Computed values

Calculations on the Ru_Co defect in FeCoNiAl (F-43m, cubic) (1-in-8 replacement) with DFT-HSE06 (remark: doubtful: it includes the strain energy of another functional's geometry) yield a substitution energy of -0.26 eV.

With PET-OMat-S (machine-learned potential), we obtain for a (100) slab of Mg2CuInS4 (I-42m, tetragonal) (11.2 Å thick film) a specific surface energy of 1.02 J/m2.

With DFT-r2SCAN, we obtain for a (11-20) slab of La2NiZnO6 (R-3, rhombohedral) (5.5 Å thick film) a mean nearest-neighbor separation of 1.959 angstrom, a film thickness (nucleus to nucleus) of 4.716 angstrom and a minimum interatomic distance of 1.819 angstrom.

Calculations on the Nb_V defect (site 2 of 2) in V2WMoSi8 (P2/m, monoclinic) (1-in-4 replacement) with DFT-r2SCAN yield a substitution energy of 0.07 eV.

With r2SCAN+SOC, we obtain for HfZr2N (Immm, orthorhombic) a heat of formation of -1.02 eV per atom.

Calculations on the Si_Pb defect in PbO2 (Pnma, orthorhombic) (1-in-8 replacement) with DFT-PBEsol yield a substitution energy of -4.13 eV.

With DFT-r2SCAN, we obtain for a (001) slab of Mg5MnPt6 (Immm, orthorhombic) (12.4 Å thick film) (remark: doubtful) a DOS within ~0.2 eV of EF of 0.309 states/eV per atom and a spin polarisation near the Fermi level of 7.11 %.

With DFT-r2SCAN, we obtain for HfZr2TiSi8 (Amm2) a DOS within ~0.4 eV of EF of 0.253 states/eV per atom.

With PET-OMat-S (machine-learned potential), we obtain for Mg4Hg4SeSTe6 (Cm, monoclinic) a vt (polycrystal) of 1.523 km/s and an elastic Debye temperature θD of 157.9 K.

With DFT-PBEsol, we obtain for a (10-10) slab of Bi2AsSe (R-3m, rhombohedral) (10.6 Å thick film) a DOS within ~0.2 eV of EF of 0.309 states/eV per atom.

Calculations on a (11-20) slab of LaRuSbO6 (P312, trigonal) (5.3 Å thick film) with N12 yield a valence band maximum below the vacuum level of 5.49 eV.

Calculations on a neutral Ge vacancy in TiIrGe (Pnma) (24-atom cell, from the pure elements) with PET-OMAD-S (machine-learned potential) yield a defect formation energy of 2.67 eV.

Calculations on Nb5WC3N3 (P3m1, trigonal) with DFT-HSE06 yield a DOS within ~0.4 eV of EF of 0.284 states/eV per atom.

With DFT-HSE06, we obtain for Zr substituting for Ti in Ti2Pd2InGa (P-6m2) (1 in 12) (remark: doubtful: it includes the strain energy of another functional's geometry) a substitution energy of -0.34 eV.

With PET-OMat-S (machine-learned potential), we obtain for the neutral V_Nb defect (site 1 of 4) in TiNb15 (Pm-3m, cubic) (32-site supercell, μ_Ti at the Ti-rich limit) a defect formation energy of 2.46 eV.

With r2SCAN+rVV10, we obtain for the Li_Ni defect in NiCuSn2 (Pmma, orthorhombic) (1-in-8 replacement) a substitution energy of 0.15 eV.

With HSEsol, we obtain for a (100) slab of RbLiCl2 (Cmcm, orthorhombic) (6.1 Å thick film) (remark: doubtful: it includes the strain energy of another functional's geometry) a specific surface energy of 0.27 J/m2.

With HSE12s, we obtain for the (100) surface of Nb6PtGa (I4/mmm) (4.8 Å film) a work function Φ of 4.52 eV.

Calculations on the (110) surface of GaAl4N5 (I4/m) (9.1 Å film) with DFT-r2SCAN yield a specific surface energy of 2.14 J/m2.

Calculations on KScSeS (C2/m, monoclinic) with DFT-PBEsol yield a hole effective mass (harmonic mean over directions) of 0.399 mₑ, a GH of 30.07 GPa, an E_Hill of 74.54 GPa, a highest zone-center phonon frequency of the computed cell of 306.4 cm^-1, a Poisson's ratio (Hill) of 0.239 and a polycrystalline longitudinal sound velocity of 5.076 km/s.

With DFT-PBEsol, we obtain for Zn2WO4 (C2/c, monoclinic) a vt (polycrystal) of 2.522 km/s and an elastic Debye temperature θD of 354.1 K.

Calculations on GdPtAl4Ge2 (C2/m, monoclinic) with DFT-PBEsol yield a DOS within ~0.4 eV of EF of 0.400 states/eV per atom, a spin polarisation near the Fermi level of -41.43 % and a largest local magnetic moment (spin contribution) of 6.960 Bohr magnetons.

With r2SCAN+SOC, we obtain for the Zn_Ga defect in Mo2GaC MAX phase (P63/mmc, hexagonal) (1-in-8 replacement) a DOS within ~0.4 eV of EF of 0.542 states/eV per atom.

With r2SCAN+SOC, we obtain for the neutral V_Ga defect (site 2 of 5) in InGa5N5Sb (P3m1, trigonal) (simulation box of 36 atoms) a DOS within ~0.4 eV of EF of 0.102 states/eV per atom.